| compound | case | method | remark | work function [eV] | change in work function from the unmodified surface [eV] |
|---|---|---|---|---|---|
| C54-type TiSi2(001), clean and reconstructed, after O adsorption at 7.7 nm⁻² | in-plane supercell area: 1.57 nm2 | rev-vdW-DF2//r²SCAN+rVV10 | a rebuilt layer, which a real surface needn't reach | 4.93 | 0.35 |